- scheelite-type HfGeO₄, substitutional Cu on the Hf site (CuHf), 1 out of 8: DFT-r2SCAN net spin magnetisation per cell 3 μB, maximum spin magnetic moment on a single atom 1.006 μB
- AuFe₄Zr (space group #216): DFT-HSE06 net spin magnetisation per cell 40.61 μB, maximum spin magnetic moment on a single atom 2.974 μB
- TiSi₄C₅ (space group #8), substitutional P on the Si site (PSi) (site 4 of 4), 1 out of 12: DFT-r2SCAN substitution energy 1.18 eV
- Zn₃Cd₄SeTe₆ (space group #160), substitutional P on the Te site (PTe) (site 3 of 6), 1 out of 18: DFT-r2SCAN substitution energy 1.37 eV
- Ti₂ScN₂ (space group #71), (010) slab, 4.1 Å thick film: MS1 (remark: doubtful: it includes the strain energy of another functional's geometry) surface energy 1.84 J/m²
- ZrI₂, substitutional S on the I site (SI) (site 1 of 2) in a sheet, 1 out of 24: DFT-r2SCAN net spin magnetisation per cell 1 μB, maximum spin magnetic moment on a single atom 0.564 μB
- Cr2Ni13 (space group P-1), neutral Ni vacancy (site 7 of 7), 30-atom cell: DFT (LDA) average DOS within approximately ±0.4 eV of the Fermi level 1.625 states/eV per atom, net spin magnetisation per cell 0.001 μB, maximum spin magnetic moment on a single atom 0.000 μB
- BaMgIn2Ga2 (space group P-3m1): TPSS (remark: doubtful: it includes the strain energy of another functional's geometry) enthalpy of formation -0.31 eV/atom
- HfCoSi (space group Pnma), neutral Si-on-Hf antisite, 24-atom cell, from the pure elements: DFT (LDA) (remark: doubtful: it includes the strain energy of another functional's geometry) E_form 3.13 eV
- Ga₃In₂P₅ (space group #119): DFT-r2SCAN theoretical Eg 1.56 eV [experiment: Ga0.6In0.4P (alloy, F-43m): optical gap 1.85 eV (continuous film 3-3.5 nm thick on GaP(111), ion-implanted and annealed, light absorption edge extrapolation)]
- In4GaAl3N8 (space group Cm), neutral N vacancy (site 3 of 8), 32-atom cell: DFT-r2SCAN mean outward NN displacement Δr around the defect 0.086 Å, maximum host-atom displacement Δr_max 0.338 Å
- Mn₃NbTi₂ (space group #123), neutral Mn vacancy (VMn) (next to 8 Ti), 24-atom host supercell: r2SCAN+rVV10 (remark: doubtful) average DOS within approximately ±0.4 eV of the Fermi level 0.793 states/eV per atom, spin polarization ratio near the Fermi energy -53.84 %, net spin magnetisation per cell 4.473 μB, maximum spin magnetic moment on a single atom 2.985 μB
- ZnCoHfSc (space group #99), (110) slab, 4.5 Å thick film: DFT-r2SCAN mean nearest-neighbour distance 2.556 Å, separation of the film's two opposite outermost atomic planes 2.430 Å, shortest interatomic distance 2.427 Å
- GaIn₃As₂SbP (space group #5): DFT-r2SCAN (remark: doubtful: the gap is so narrow that the bands may be inverted) conduction-band effective mass 0.02 m₀
- Al₂CuAg₂ (space group #166), (0001) slab, 10.7 Å thick film: DFT-r2SCAN surface energy 1.01 J/m²
- CsCl-type AlPd, substitutional Fe on the Pd site (FePd), 1 out of 16: DFT (LDA) (remark: doubtful: it includes the strain energy of another functional's geometry) substitution energy 1.12 eV